First-principles data

DFT-r2SCAN run on K2(NO2)(NO3) [P1] finished: shear modulus = 7 GPa, Young's modulus = 17 GPa
DFT-r2SCAN run on intermetallic Ta₂NiRh₅ [Pbam, no. 55] finished: heat of formation = -0.60 eV/atom
r2SCAN+rVV10 run on CuAl3P2Se2 [P-4m2] finished: magnetic moment per atom = 0.00 Bohr magnetons per atom
DFT-r2SCAN run on Mo15S19 [P63/m], (10-10) surface finished: specific surface energy = 0.39 J/m²
an optimally tuned hybrid with spin-orbit coupling run on Ga₃O₃N [R-3m, no. 166] finished: theoretical bandgap = 3.93 eV
HSEsol run on Cu₂HgGeTe₂Se₂ [C2, no. 5] finished: heat of formation = -0.28 eV/atom
DFT-r2SCAN run on scandium zinc germanide ScZn₂Ge₂ [P-3m1, no. 164] finished: compression modulus = 82 GPa
r2SCAN+rVV10 run on intermetallic Fe₄Ni₃ [P-1, no. 2], (013) facet finished: specific surface energy = 2.63 J/m²
DFT-r2SCAN run on intermetallic CeAu₄Zn₂ [I4/mmm, no. 139] finished: heat of formation = -0.54 eV/atom
DFT-r2SCAN run on Y3Si4 [Immm] finished: theoretical bandgap = 0.00 eV
DFT-PBEsol run on scandium indium oxide Sc₂In₄O₉ [P-3c1, no. 165] finished: compression modulus = 173 GPa
DFT-r2SCAN run on magnesium zirconium nitride MgZrN₂ [R-3m, no. 166], (10-14) facet finished: valence band maximum below the vacuum level = 4.19 eV
DFT-r2SCAN run on nickel zinc germanide Ni₁₅Zn₄Ge [P4/mmm, no. 123], (001) facet finished: specific surface energy = 2.08 J/m²
DFT-r2SCAN run on orthorhombic perovskite strontium hafnate [Pnma, no. 62], interstitial nickel atom finished: binding energy of a single interstitial Ni atom = -3.84 eV, relaxation volume of one Ni interstitial = 10.3 Å³, change in total magnetization of the cell upon insertion of one Ni atom = 0.00 μ_B
DFT-r2SCAN run on SrCu2Sb2 [P4/nmm] finished: magnetic moment per atom = 0.00 Bohr magnetons per atom
r2SCAN+rVV10 run on Bi3GeSe6 [Cmc21], (021) surface finished: specific surface energy = 0.31 J/m²
DFT-r2SCAN run on intermetallic Ag₅InSn [C2/c, no. 15] finished: mass per unit volume = 9.53 g cm⁻³, decomposition energy ΔEd (compound minus competing phases) = 41 meV atom⁻¹, atomization energy per atom = 2.84 eV/atom, DOS at EF = 0.27 per eV per atom
DFT-r2SCAN run on NaLi2PS4 [I-42m] finished: hydrogenic donor ionization energy ED = 160.3 meV, orbit radius of a donor electron in the hydrogenic model = 5.6 Å, static dielectric constant for point-charge screening = 8.6
the RPA on formation and cohesion (on r2SCAN's orbitals) run on zirconium titanium nitride Zr₂TiN₂ [C2/m, no. 12] finished: E_coh (RPA) = 6.73 eV/atom
DFT-r2SCAN run on aluminum hafnium nitride AlHf₆N₃ [P2₁/m, no. 11] finished: magnetic moment per atom = 0.00 Bohr magnetons per atom
DFT-r2SCAN run on kesterite Ag₂ZnGeS₄, neutral silver vacancy, silver-rich environment finished: E_f = 1.00 eV
HSE06+D3 run on Hg3SeS2 [Cc] finished: theoretical bandgap = 0.22 eV
DFT-r2SCAN run on NbGeSb [P4/nmm], interstitial H finished: binding energy of a single interstitial H atom = -1.20 eV, relaxation volume of one H interstitial = 4.0 Å³, change in total magnetization of the cell upon insertion of one H atom = 0.00 μ_B
DFT-PBEsol run on perovskite-type LuRh₃B, (221) facet finished: specific surface energy = 2.58 J/m²